the junction between In0.125Ga0.875As0.125Sb0.875 and In0.0625Al0.9375As grown on In0.55Ga0.45As(001) was studied in HSE06 with spin–orbit coupling, where its conduction band offset of In0.0625Al0.9375As with respect to In0.125Ga0.875As0.125Sb0.875 equals -0.0688 eV, its valence band offset of In0.125Ga0.875As0.125Sb0.875 with respect to In0.0625Al0.9375As equals 1.20 eV, its theoretical band gap of In0.125Ga0.875As0.125Sb0.875 equals 0.518 eV and its theoretical band gap of In0.0625Al0.9375As equals 1.65 eV.

Within HSE06 with spin–orbit coupling, the junction between GaAs0.5Sb0.5 and In0.1875Al0.8125As grown on GaAs0.6875Sb0.3125(001) is found to have a conduction band offset of In0.1875Al0.8125As with respect to GaAs0.5Sb0.5 of 0.156 eV, a valence band offset of GaAs0.5Sb0.5 with respect to In0.1875Al0.8125As of 0.936 eV, a theoretical band gap of GaAs0.5Sb0.5 of 0.804 eV and a theoretical band gap of In0.1875Al0.8125As of 1.90 eV.

Within HSE06 with spin–orbit coupling, the junction between Zn0.3125Cd0.6875Se and Zn0.5Mg0.5Se0.875Te0.125 grown on InP(001) is found to have a conduction band offset of Zn0.5Mg0.5Se0.875Te0.125 with respect to Zn0.3125Cd0.6875Se of 0.835 eV, a valence band offset of Zn0.3125Cd0.6875Se with respect to Zn0.5Mg0.5Se0.875Te0.125 of 0.157 eV, a theoretical band gap of Zn0.3125Cd0.6875Se of 1.56 eV and a theoretical band gap of Zn0.5Mg0.5Se0.875Te0.125 of 2.55 eV.

Within HSE06 with spin–orbit coupling, the junction between In0.875Ga0.125As and In0.5Al0.5As grown on In0.625Al0.375As(001) is found to have a conduction band offset of In0.5Al0.5As with respect to In0.875Ga0.125As of 0.666 eV, a valence band offset of In0.875Ga0.125As with respect to In0.5Al0.5As of 0.324 eV, a theoretical band gap of In0.875Ga0.125As of 0.362 eV and a theoretical band gap of In0.5Al0.5As of 1.35 eV.

the junction between Ge and Si0.78125Ge0.21875 grown on Si(001) was studied in HSE06 with spin–orbit coupling, where its conduction band offset of Si0.78125Ge0.21875 with respect to Ge equals -0.330 eV, its valence band offset of Ge with respect to Si0.78125Ge0.21875 equals 0.830 eV, its theoretical band gap of Ge equals 0.455 eV and its theoretical band gap of Si0.78125Ge0.21875 equals 0.956 eV.

the junction between β-Al0.25Ga1.75O3 and β-AlGaO3 grown on β-Al0.75In0.25GaO3(001) was studied in a dielectric-dependent hybrid with spin–orbit coupling, where its conduction band offset of β-AlGaO3 with respect to β-Al0.25Ga1.75O3 equals 0.719 eV, its theoretical band gap of β-Al0.25Ga1.75O3 equals 5.23 eV and its theoretical band gap of β-AlGaO3 equals 6.04 eV.

Within HSE06 with spin–orbit coupling, the junction between In0.4375Ga0.5625As and In0.25Al0.75As0.8125Sb0.1875 grown on In0.5Al0.5As(001) is found to have a conduction band offset of In0.25Al0.75As0.8125Sb0.1875 with respect to In0.4375Ga0.5625As of 0.842 eV, a valence band offset of In0.4375Ga0.5625As with respect to In0.25Al0.75As0.8125Sb0.1875 of 0.180 eV, a theoretical band gap of In0.4375Ga0.5625As of 0.645 eV and a theoretical band gap of In0.25Al0.75As0.8125Sb0.1875 of 1.67 eV.

Within HSE06 with spin–orbit coupling, the junction between Ge and Si0.75Ge0.25 grown on Ge(001) is found to have a conduction band offset of Si0.75Ge0.25 with respect to Ge of -0.575 eV, a valence band offset of Ge with respect to Si0.75Ge0.25 of 0.396 eV, a theoretical band gap of Ge of 0.716 eV and a theoretical band gap of Si0.75Ge0.25 of 0.537 eV.

the junction between Zn0.3125Cd0.6875Se and Cd0.25Mg0.75S0.3125Se0.6875 grown on InP(001) was studied in HSE06 with spin–orbit coupling, where its conduction band offset of Cd0.25Mg0.75S0.3125Se0.6875 with respect to Zn0.3125Cd0.6875Se equals 0.730 eV, its valence band offset of Zn0.3125Cd0.6875Se with respect to Cd0.25Mg0.75S0.3125Se0.6875 equals 0.749 eV, its theoretical band gap of Zn0.3125Cd0.6875Se equals 1.56 eV and its theoretical band gap of Cd0.25Mg0.75S0.3125Se0.6875 equals 3.04 eV.

PbTiO3/SrZr0.5Sn0.5O3 on GdScO3(001) was studied in a dielectric-dependent hybrid with spin–orbit coupling (remark: this method failed a lab check: barrier for electrons), where its conduction band offset of SrZr0.5Sn0.5O3 with respect to PbTiO3 equals 2.69 eV.

Al0.125Ga0.875As/In0.125Al0.875P on GaAs(001) was studied in HSE06 with spin–orbit coupling, where its conduction band offset of In0.125Al0.875P with respect to Al0.125Ga0.875As equals -0.268 eV, its valence band offset of Al0.125Ga0.875As with respect to In0.125Al0.875P equals 0.778 eV, its theoretical band gap of Al0.125Ga0.875As equals 1.44 eV and its theoretical band gap of In0.125Al0.875P equals 1.95 eV.

Within HSE06 with spin–orbit coupling, the junction between In0.25Ga0.75N and Al0.3125Ga0.6875N grown on GaN(0001) is found to have a conduction band offset of Al0.3125Ga0.6875N with respect to In0.25Ga0.75N of 0.995 eV, a theoretical band gap of In0.25Ga0.75N of 2.30 eV and a theoretical band gap of Al0.3125Ga0.6875N of 3.80 eV.

the junction between AlP and Al0.1875Ga0.8125As grown on GaAs(001) was studied in HSE06 with spin–orbit coupling, where its conduction band offset of Al0.1875Ga0.8125As with respect to AlP equals 0.465 eV, its valence band offset of AlP with respect to Al0.1875Ga0.8125As equals -0.817 eV, its theoretical band gap of AlP equals 1.89 eV and its theoretical band gap of Al0.1875Ga0.8125As equals 1.53 eV.

the junction between In0.375Ga0.625As0.3125P0.6875 and In0.25Al0.75P grown on GaAs(001) was studied in HSE06 with spin–orbit coupling, where its conduction band offset of In0.25Al0.75P with respect to In0.375Ga0.625As0.3125P0.6875 equals -0.107 eV, its valence band offset of In0.375Ga0.625As0.3125P0.6875 with respect to In0.25Al0.75P equals 0.545 eV, its theoretical band gap of In0.375Ga0.625As0.3125P0.6875 equals 1.61 eV and its theoretical band gap of In0.25Al0.75P equals 2.05 eV.

the junction between β-Ga2O3 and β-Al1.5Ga0.5O3 grown on β-Al0.25Ga1.75O3(010) was studied in a dielectric-dependent hybrid with spin–orbit coupling, where its conduction band offset of β-Al1.5Ga0.5O3 with respect to β-Ga2O3 equals 1.46 eV, its theoretical band gap of β-Ga2O3 equals 5.11 eV and its theoretical band gap of β-Al1.5Ga0.5O3 equals 6.71 eV.

Within HSE06 with spin–orbit coupling, In0.4375Al0.5625As/In0.3125Ga0.6875Sb on In0.875Al0.125As(110) is found to have a conduction band offset of In0.3125Ga0.6875Sb with respect to In0.4375Al0.5625As of 0.353 eV and a theoretical band gap of In0.4375Al0.5625As of 1.03 eV.

the junction between Ge0.875Sn0.125 and Si0.90625Sn0.09375 grown on Si0.5Ge0.5(001) was studied in HSE06 with spin–orbit coupling, where its conduction band offset of Si0.90625Sn0.09375 with respect to Ge0.875Sn0.125 equals -0.357 eV, its valence band offset of Ge0.875Sn0.125 with respect to Si0.90625Sn0.09375 equals 0.903 eV and its theoretical band gap of Si0.90625Sn0.09375 equals 0.839 eV.

Within HSE06 with spin–orbit coupling, the junction between In0.125Ga0.875As0.625Sb0.375 and Al0.6875Ga0.3125As0.3125Sb0.6875 grown on InP(001) is found to have a conduction band offset of Al0.6875Ga0.3125As0.3125Sb0.6875 with respect to In0.125Ga0.875As0.625Sb0.375 of 0.628 eV, a valence band offset of In0.125Ga0.875As0.625Sb0.375 with respect to Al0.6875Ga0.3125As0.3125Sb0.6875 of 0.0706 eV, a theoretical band gap of In0.125Ga0.875As0.625Sb0.375 of 0.596 eV and a theoretical band gap of Al0.6875Ga0.3125As0.3125Sb0.6875 of 1.29 eV.

Measurements on the interface of ZnTe with CdSe find a conduction band offset of 1.35 eV (ZnTe's edge is the higher, film) and a valence band offset of 0.64 eV (in size). Within HSE06 with spin–orbit coupling, the junction between CdSe and ZnTe grown on GaSb(001) is found to have a conduction band offset of ZnTe with respect to CdSe of 1.35 eV, a valence band offset of CdSe with respect to ZnTe of -0.780 eV, a theoretical band gap of CdSe of 1.39 eV and a theoretical band gap of ZnTe of 1.96 eV.

the junction between In0.5625Al0.1875Ga0.25As and AlAs0.875Sb0.125 grown on InP(001) was studied in HSE06 with spin–orbit coupling, where its conduction band offset of AlAs0.875Sb0.125 with respect to In0.5625Al0.1875Ga0.25As equals 0.516 eV, its valence band offset of In0.5625Al0.1875Ga0.25As with respect to AlAs0.875Sb0.125 equals 0.139 eV, its theoretical band gap of In0.5625Al0.1875Ga0.25As equals 0.882 eV and its theoretical band gap of AlAs0.875Sb0.125 equals 1.54 eV.

Within a dielectric-dependent hybrid with spin–orbit coupling, the junction between β-Al0.5In0.25Ga1.25O3 and β-Al1.5Ga0.5O3 grown on β-AlGaO3(010) is found to have a conduction band offset of β-Al1.5Ga0.5O3 with respect to β-Al0.5In0.25Ga1.25O3 of 1.39 eV, a theoretical band gap of β-Al0.5In0.25Ga1.25O3 of 5.25 eV and a theoretical band gap of β-Al1.5Ga0.5O3 of 6.93 eV.

In0.1875Ga0.8125As0.25Sb0.75/Al0.5Ga0.5As0.1875Sb0.8125 on GaSb(001) was studied in HSE06 with spin–orbit coupling, where its conduction band offset of Al0.5Ga0.5As0.1875Sb0.8125 with respect to In0.1875Ga0.8125As0.25Sb0.75 equals 0.613 eV, its valence band offset of In0.1875Ga0.8125As0.25Sb0.75 with respect to Al0.5Ga0.5As0.1875Sb0.8125 equals 0.196 eV, its theoretical band gap of In0.1875Ga0.8125As0.25Sb0.75 equals 0.313 eV and its theoretical band gap of Al0.5Ga0.5As0.1875Sb0.8125 equals 1.12 eV.

Within HSE06 with spin–orbit coupling, the junction between In0.5625Ga0.4375As0.875P0.125 and In0.3125Al0.6875As grown on InP(001) is found to have a conduction band offset of In0.3125Al0.6875As with respect to In0.5625Ga0.4375As0.875P0.125 of 0.754 eV, a valence band offset of In0.5625Ga0.4375As0.875P0.125 with respect to In0.3125Al0.6875As of 0.248 eV, a theoretical band gap of In0.5625Ga0.4375As0.875P0.125 of 0.707 eV and a theoretical band gap of In0.3125Al0.6875As of 1.71 eV.

Within HSE06 with spin–orbit coupling, the junction between Si0.125Ge0.875 and Si0.78125Ge0.21875 grown on Si0.5Ge0.5(001) is found to have a conduction band offset of Si0.78125Ge0.21875 with respect to Si0.125Ge0.875 of -0.462 eV, a valence band offset of Si0.125Ge0.875 with respect to Si0.78125Ge0.21875 of 0.556 eV, a theoretical band gap of Si0.125Ge0.875 of 0.777 eV and a theoretical band gap of Si0.78125Ge0.21875 of 0.870 eV.